Fe (space group Im-3m), B at a vacancy trap site, ferromagnetic, B with 14 Fe neighbors; RPBE; Bader charge on B: -0.60 e; V_Bader(B): 10.7 Å3; μ(B): 0.16 μB; total magnetic moment change ΔM with respect to the pristine host: -0.5 μB
tungsten carbide WC (space group P-6m2), boron diffusing interstitially, on the way B takes a site of C and pushes that atom out, at the highest saddle for diffusion within the (001) plane, B next to 1 C, host C displaced off the lattice sites; r²SCAN; Bader charge on B: -0.05 e; V_Bader(B): 6.5 Å3
h-BN, magnesium–oxygen defect pair (MgB–ON), at the measured lattice, charge 0, atom: B with 1 O at 1.41 Å and 2 N at 1.43 to 1.44 Å, 1.4 Å from the defect; r²SCAN; ground-state Bader charge of B: 2.26 e; change in B Bader charge relative to the perfect crystal: 0.04 e
molybdenum silicide MoSi2 (space group I4/mmm), boron trapped by the silicon vacancy, B coordinated by 5 Si and 5 Mo; r²SCAN; Bader charge on B: -0.55 e; V_Bader(B): 10.6 Å3
tantalum nitride Ta2N (space group P-31m), interstitial boron atom (B_i), alternative low-energy site, B kicks out a host N atom and occupies its site, coordinated by 6 Ta and 1 N, 0.13 Å from the nearest ideal N position, with host N displaced off-lattice; r²SCAN; Bader charge on B: -1.65 e; V_Bader(B): 10.5 Å3